DFT (r2SCAN) run on ordered Ba0.8Sr0.2Zn (110) surface (space group #123), film 11.2 angstroms in thickness finished: density of electronic states g(E) within roughly 0.2 eV on either side of the Fermi level = 0.932 states/eV per atom
DFT (PBEsol) run on CaIrGa3 (space group I4mm) finished: density of electronic states g(E) within roughly 0.2 eV on either side of the Fermi level = 0.475 states/eV per atom, VRH shear modulus G = 25.03 GPa, aggregate Young's modulus Y (VRH) = 68.11 GPa, second-order elastic constant C11 = 107.6 GPa, second-order elastic constant C12 = 47.90 GPa, second-order elastic constant C13 = 78.21 GPa
hybrid DFT (HSE06) run on CaGaPdSr (space group #38) finished: density of electronic states g(E) within roughly 0.2 eV on either side of the Fermi level = 0.471 states/eV per atom, average band velocity magnitude at EF = 5.970 10⁵ m/s
DFT (PBEsol) run on MgPtAs (space group F-43m), (110) surface, 8.6 Å film finished: density of electronic states g(E) within roughly 0.2 eV on either side of the Fermi level = 0.398 states/eV per atom
hybrid DFT (HSE06) run on Sc4Ir2Si (space group R-3m) finished: density of electronic states g(E) within roughly 0.2 eV on either side of the Fermi level = 0.399 states/eV per atom
DFT (PBEsol) run on NiAgF2 (space group R-3m), (11-20) surface, 7.3 Å film (remark: doubtful) finished: density of electronic states g(E) within roughly 0.2 eV on either side of the Fermi level = 0.368 states/eV per atom, electron spin polarization in an energy window around EF = -72.97 %
DFT (PBEsol) run on LaRh2B2N (space group I4/mmm), (100) surface, 5.8 Å film finished: density of electronic states g(E) within roughly 0.2 eV on either side of the Fermi level = 0.360 states/eV per atom
DFT (PBEsol) run on La5NS4 (space group I4/mmm), (110) surface, 8.6 Å film finished: density of electronic states g(E) within roughly 0.2 eV on either side of the Fermi level = 0.359 states/eV per atom